First-principles data

Co₂Ru₃ (I4/mmm, #139) | r2SCAN meta-GGA (remark: doubtful: it relaxed to a cell whose proportions differ from the given one's by over 8%) | V/N: 13 Å³/atom